Calculated properties

monoclinic zirconia in P21/c, monoclinic, pair made of Nb on the Zr site and Y on the Zr site, charge 0, atom: Y with 7 O at 2.16 to 2.33 Å, part of the defect
functional: r²SCAN ΔSCF
remark: such values missed their lab check, which had only other elements
Y 3d core-level shift with respect to Y_Zr in the -1 charge state: 0.28 eV
initial-state contribution to the Y 3d core-level shift relative to substitutional Y on the Zr site in charge state -1: 0.29 eV
Y 3d XPS shift due to final-state effects (referenced to yttrium substituting for zirconium in the -1 charge state): -0.01 eV